Computed values

## CdCuAgSiTe4 [I-4], (102)-oriented surface
HSE06, as a correction to r²SCAN+rVV10 results
remark: a learned potential puts a cut that couldn't be used 0.06 J/m² lower
depth of the HSE06 conduction band edge below the vacuum level at the most stable surface: 3.92 eV

## Pb4(CO3)Cl6·H2O [P21/m], (001)-oriented surface
HSE06, with the vacuum from r²SCAN+rVV10 results
depth of the HSE06 conduction band edge below the vacuum level at the most stable surface: 3.00 eV